1. InMnV6 [Pm-3, no. 200], neutral indium on the manganese site, 32-atom cell, chemical potentials of the pure elements: r²SCAN ΔE_f -0.05 eV